First-principles data

r2SCAN+rVV10 predicts that a top Hf atom (originally bonded to already come out onto the surface, 6.3 Å from its site, and has 6 F) carrying 4 Br (the surface has 4 F fewer) on fluorine-terminated m-HfO₂(1̄11) with a F surface density of 18.3 nm⁻² (1.31 nm² supercell with the surface rebuilt) (remark: a state may be metastable; the surface has many rebuilt forms, and lower ones may exist; the surface is metastable, as it has a lower form) has an atomic charge of Hf from Bader analysis of 2.42 e, a total Bader charge of the ligands of -2.28 e, a Δz of the Hf atom (positive outward) of 0.16 Å, a shortest hafnium–surface bond length of 2.18 Å and a number of remaining Hf–surface bonds of 2.
HSE06-D3(BJ)//r2SCAN+rVV10 predicts that gaseous InF2Br (remark: only r2SCAN+rVV10 has a lab check's verdict) has a dimerisation energy per dimer, negative if bound of -1.97 eV.
HSE06 on r2SCAN geometries predicts that a Zn atom (neighbours O at 1.90, 1.91, 1.99 and 2.03 Å; nearest metal Zn at 2.86 Å; 4.37 Å from the defect) at an O vacancy holding two H (charge +1; as two H on metals; the missing O was bonded to 3 In and 1 Zn; nearest metals Zn at 1.7 Å, In at 2.3 Å, In at 2.3 Å, In at 2.5 Å and Zn at 3.0 Å) in am-InGaZnO₄ (remark: a learned potential made the glass; the structure isn't a minimum in HSE06; this form is never the stable one in HSE06) has a s-projected atomic spin population (PAW sphere) of 0.001 electrons, a n_p↑ − n_p↓ within the atomic PAW sphere of 0.002 electrons and a spin-up minus spin-down d occupation in the atom's PAW sphere of 0.002 electrons.
HSE06 predicts that C15 LuRh₂ (Fd3̄m) (r2SCAN lattice parameters and atomic positions) has an average Fermi velocity of 5.72 ×10⁵ m/s.
r2SCAN+rVV10 gives a stack of MoSe2, WSe2 and WSe2 (bottom to top) in AbA BaB CbC stacking (registry given bottom first, anions in caps, strained to a shared lattice constant a) (remark: not checked against measurements) a transferred electron density Δn from layer 1 (lower) to layer 2 (upper) of -1.11 ×10¹² cm⁻² and a transferred electron density Δn from layer 2 (lower) to layer 3 (upper) of -1.33 ×10¹² cm⁻².
LAK on r2SCAN geometries gives crystalline Si₃Ge (P-4m2) with 3.8×10²⁰ cm⁻³ of Ga impurities at 3.12% Ge-site occupancy (ordered-alloy model without spin-orbit coupling, periodic arrangement of neutral dopant atoms, undoped bulk r2SCAN cell dimensions) (remark: not checked against measurements) a VBM position above E_F in the charged, jellium-compensated undoped cell with the same hole count of 0.182 eV.
r2SCAN+rVV10 on rescaled rev-vdW-DF2 geometries predicts that In in place of one Sc atom 0.2 Å below the Al/Sc-terminated Al3Sc(111) surface (In relaxes off the site) (remark: the same calculation in rev-vdW-DF2 missed its lab check on pure metals) has an In-on-Sc defect formation energy E_f (chemical potentials: gas-phase InH₃ − 3/2 H₂ for In, elemental solid for Sc) of -0.51 eV and an E_segr from a like site at 4.9 Å depth to this site (negative if exothermic) of -2.10 eV.
r2SCAN ΔSCF on r2SCAN+rVV10 geometries gives a Br atom (bonded to Ta of the surface) of reacted HBr (split into Br (on Ta) and H (on Ta)) on clean c-TaN(100) with a distorted structure (θ = 0.65 nm⁻²) (remark: its lab check passed, but had no case like this; the thin slab distorts; the surface is metastable, as it has a lower form; the slab is probably too thin, so it may be 0.4 eV off; other products may be lower) an E_B(Br 3d5/2) (E_F = 0, calibrated to one experimental line) of 68.81 eV.